DFT results

Formula, Symmetry, Case, Theory, Result, lab value
Ta6IrSb, No. 200, -, r2SCAN, elastic constant C11 414 GPa; elastic constant C12 128 GPa; elastic constant C44 76.6 GPa, -
GdZrSb, No. 139, 121Sb Mössbauer spectrum, r2SCAN+rVV10, isomer shift at Sb nuclei (InSb standard) 2.06 mm/s; Sb Mössbauer quadrupole coupling constant e²qQ -0.98 mm/s; principal EFG component V_zz at the Sb site 2.24 ×10²¹ V/m²; Sb quadrupolar asymmetry parameter η_Q 0.00, -
SrBiFeO4, P21/m, -, r2SCAN+U, mean Bader atomic volume of strontium 18.2 Å^3; mean Bader atomic volume of bismuth 23.0 Å^3; mean Bader atomic volume of iron 9.4 Å^3; mean Bader atomic volume of oxygen 16.9 Å^3, -
Cs2PbZr3O8, R3m, -, HSE06, calculated E_gap 4.68 eV, -
MgHf3Pd4, No. 123, -, r2SCAN, L* (CIELAB colour) 69; redness (a*) 6; color parameter b* 9; CIELAB chroma C* 11, -
K3Cu8S6, No. 12, -, r2SCAN, number of electrons in occupied 3p states per K atom 6.0; occupied K 3p band centre relative to E_F -14.53 eV; number of electrons in occupied 3d states per Cu atom 9.7; occupied Cu 3d band centre relative to E_F -2.46 eV; number of electrons in occupied 3p states per S atom 5.0; occupied S 3p band centre relative to E_F -3.88 eV, -
Sc4FeGa12, No. 229, -, r2SCAN, interband imaginary permittivity ε″ at 0.5 eV 99; interband imaginary permittivity ε″ at 0.75 eV 55; interband imaginary permittivity ε″ at 1 eV 55; interband imaginary permittivity ε″ at 1.25 eV 44; interband imaginary permittivity ε″ at 1.5 eV 31; interband imaginary permittivity ε″ at 2 eV 23, -
Tl2Ce2USe6, No. 12, -, r2SCAN+rVV10, cell volume per atom 32.9 Å³/atom, -
BiVO3, P21/c, -, r2SCAN+U, abs(m_spin) on V (SOC) 1.53 μB, -
C10H8Br2Fe, P21, -, r2SCAN+rVV10, effective mass of electrons at an angle of 13° to [10−1] 3.1 mₑ; m_n* at 22° to the bc-plane normal 11 mₑ; electron mass parallel to the b-axis 16 mₑ, -
Ta3AlB4, Pmmm, -, r2SCAN, "unscreened Drude plasma energy 4.64 eV; minimum principal-axis bare plasma energy ħω_p,min 3.51 eV; ħω of the lowest plasmon 22.66 eV; fraction of incident sunlight absorbed by an opaque specimen 44 %; luminous transmittance of a 10 nm thick film 19 %; energy width ΔE of the hyperbolic window 0.00 eV", -
MnIn(BF4)F2, No. 5, -, r2SCAN+U, E_hull 120 meV per atom; calculated density 3.06 g/cc, -
LiBiP2O7, No. 4, -, r2SCAN, enthalpy of formation -2.23 eV atom⁻¹, -
TlLa(SeO3)2, No. 15, -, r2SCAN, calculated E_gap 4.10 eV, -
BaCdGeSe4, No. 40, -, r2SCAN+rVV10, effective mass of electrons 0.48 mₑ, -
Sc2Pt2Ag, P4/mbm, -, r2SCAN, volume-specific absorption cross-section σ_abs/V of a small sphere in H₂O (400–700 nm) 21 μm²/μm³; volume-specific absorption cross-section σ_abs/V of a small sphere in H₂O (700–1350 nm) 5.6 μm²/μm³, -
Zr3Al3Si2, P-62m, -, r2SCAN, enthalpy of formation -0.68 eV atom⁻¹, -
Cu3Te2, No. 99, -, r2SCAN, avg. Bader charge (Cu) 0.21 e; avg. Bader charge (Te) -0.31 e, -
TmBi2O4Cl, No. 123, -, r2SCAN, number of electrons in occupied 5d states per Tm atom 1.1; VBM-referenced center of mass of the occupied Tm 5d partial DOS -3.03 eV; number of electrons in occupied 6s states per Bi atom 1.7; VBM-referenced center of mass of the occupied Bi 6s partial DOS -8.16 eV; number of electrons in occupied 6p states per Bi atom 1.4; VBM-referenced center of mass of the occupied Bi 6p partial DOS -3.44 eV, -
Sr5Sn2P6, No. 55, -, r2SCAN+rVV10 shifted to the HSE06 gap, refractive index n_a at 589 nm 3.33; b-axis refractive index at 589 nm 3.42; refractive index for 589 nm light polarised parallel to the c-axis 3.43, -
CaLaZn, No. 107, -, r2SCAN, bulk modulus B_0 30 GPa, -
Ba5Si3F, No. 140, -, r2SCAN, mean Bader atomic volume of barium 30.6 Å^3; mean Bader atomic volume of silicon 42.9 Å^3; mean Bader atomic volume of fluorine 16.1 Å^3, -
Ga3AlN4, No. 6, -, GW (G0W0@r2SCAN), calculated E_gap 4.11 eV, "Al0.25Ga0.75N (alloy, amorphous): optical gap = 4.1 eV (film, from transmission cutoff near 300 nm, UV-visible transmission)"
MnFeCoGa, Pmmm, -, r2SCAN, PDOS(E_F) of manganese 3d orbitals per eV per atom of Mn 0.46; PDOS(E_F) of iron 3d orbitals per eV per atom of Fe 0.76; PDOS(E_F) of cobalt 3d orbitals per eV per atom of Co 0.37; PDOS(E_F) of gallium 4s orbitals per eV per atom of Ga 0.014; PDOS(E_F) of gallium 4p orbitals per eV per atom of Ga 0.21, -
GdIr2Si2, No. 129, -, r2SCAN, principal EFG component V_zz at the Gd site 7.50 ×10²¹ V/m²; Gd quadrupolar asymmetry parameter η_Q 0.00; Gd quadrupolar coupling magnitude 230 MHz; highest NQR transition frequency for Gd 115 MHz, -
MnCo3B4, Pm, -, r2SCAN, enthalpy of formation -0.28 eV atom⁻¹, -
C6H5AgN2O2S, No. 14, -, r2SCAN+rVV10, in-plane conduction-band effective mass 8.7 mₑ; electron effective mass for density of states calculations 12 mₑ; effective density of states for electrons at room temperature 1.1e+21 cm^-3; energy of the next conduction band above the lowest one 0.00 eV; m_h* 4.7 mₑ; in-plane hole mass 3.9 mₑ, -
Nb5Rh6Ga, No. 71, -, r2SCAN, elastic constant C11 291 GPa; elastic constant C12 202 GPa; elastic constant C13 188 GPa; elastic constant C22 346 GPa; elastic constant C23 179 GPa; elastic constant C33 324 GPa, -
CsCl-type MgPd, -, -, r2SCAN, L* (CIELAB colour) 83; redness (a*) 0.00; color parameter b* 10; CIELAB chroma C* 10, -
Fr(NH3)2NH2, No. 20, -, r2SCAN+rVV10, enthalpy of formation -0.37 eV atom⁻¹, -
(ClF2)(AsF6), C2/c, -, r2SCAN+rVV10, electron effective mass for density of states calculations 10 mₑ; effective density of states for electrons at room temperature 8.3e+20 cm^-3; energy of the next conduction band above the lowest one 0.00 eV; m_h* 17 mₑ; density-of-states mass m_d* for holes 15 mₑ; effective density of states in the valence band at room temperature 1.5e+21 cm^-3, -
La2IrAuC, No. 123, -, r2SCAN, minimum iridium–carbon bond distance d_min 1.93 Å; minimum lanthanum–carbon bond distance d_min 2.69 Å; minimum lanthanum–gold bond distance d_min 3.31 Å, -